Compound & Symmetry & Case & Theory & Enthalpy relative to the I41/amd phase [meV/atom] \\
\hline
LaVO4 & P4/nbm & at 1.5 GPa & DFT-PBEsol & 55.55 \\